Simulation summary

We ran PBE0-D3(BJ)//ωB97X-D3(BJ) on the gas-phase dissociative electron attachment e⁻ + MoO2Cl(NH2) → MoO2Cl⁻ + NH2 (remark: not checked against measurements; a ground state's spin is unsure) and found that its thermochemical threshold energy at 0 K is 1.41 eV.